Calculated properties

hydroxylated (101) face of α-cristobalite SiO2 with 4.9 OH nm⁻² present as single silanols, band of the O-H stretch of hydrogen-bonded OH bonded to Si (one mode per cell) at the reacting site after the step O-H* + MoCl5 → O-MoCl4* + HCl, 1.6 nm² cell / rev-vdW-DF2 (remark: the product may have lower forms) / mean length of the stretching bonds 0.981 Å
β-Si3N4(0001) surface terminated with 6.0 NH2 and 6.0 NH per nm², band of the symmetric N-H stretch of NH2 bonded to Si (one mode per cell) at the reacting site after the step Ru(dmbd)(CO)3 → Ru(dmbd)(CO)2* + CO (dmbd = 2,3-dimethylbutadiene), 1.5 nm² cell / rev-vdW-DF2 (remark: the product may have lower forms) / mean length of the stretching bonds 1.024 Å